DFT results

Formula	Symmetry	Case	Theory	Remark	Result
NbSi3CGe3	Amm2, orthorhombic	-	LDA	doubtful: it includes the strain energy of another functional's geometry	formation enthalpy 0.22 eV atom⁻¹
PdMn7	Fm-3m, cubic	biaxially strained by -2% in the (001) plane	SevenNet-l3i5 (machine-learned potential)	-	E_strain 6.631 meV atom⁻¹; average in-plane stress (tensile positive) -5.098 GPa
Ag2AlGaS4	I-4	-	r2SCAN	-	theoretical bandgap energy 2.04 eV
Zn3CdO2S2	C2, monoclinic	-	MACE-MPA-0+D3(BJ) (machine-learned potential)	-	polycrystalline transverse sound velocity 2.281 km/s; θ_D from the mean sound velocity 301.4 K
Cd3In2GaSb3S3	Cm, monoclinic	-	HSE06	doubtful: it includes the strain energy of another functional's geometry	formation enthalpy -0.46 eV atom⁻¹
MoCuAl2	P4/mmm, tetragonal	-	r2SCAN	-	formation enthalpy -0.26 eV atom⁻¹
fluorite-type SrCl2	Fm-3m	+2.4% biaxial strain in the (111) plane	PBEsol	without LO-TO splitting	maximum zone-center phonon frequency (no LO-TO splitting) 178 cm^-1
Ba2MgF6	I4/mmm	-	PBEsol+D3	without LO-TO splitting	maximum zone-center phonon frequency (no LO-TO splitting) 555 cm^-1
Zr3GeO8	P-43m, cubic	-	LDA	-	m_e* 1.95 m_0
MgZn2S3	I-4m2, tetragonal	-	r2SCAN0	-	theoretical E_g^dir 4.648 eV
Mn4Rh4BiSb3	P-43m, cubic	-	HSE03	-	atomic volume 19.6 Å³/atom
Ta4AuSiC2	P-6m2, hexagonal	-	PBEsol	-	B_0 235 GPa
AuSnAs	R3m	-	r2SCAN	doubtful	ε_∞ (isotropic average) 11.12; n_avg (long-wavelength limit, mean over directions) 3.334
MgZnSSe	Cc, monoclinic	-	LDA	-	theoretical bandgap energy 2.07 eV
PbTiF6	Fm-3m	-	PBEsol	-	ε_∞ (isotropic average) 2.521; n_avg (long-wavelength limit, mean over directions) 1.588; Δn (n_e − n_o) 0.000
Al5P2AsSb2	R3m	-	PET-MAD-S 1.6 (machine-learned potential)	-	B_0 64 GPa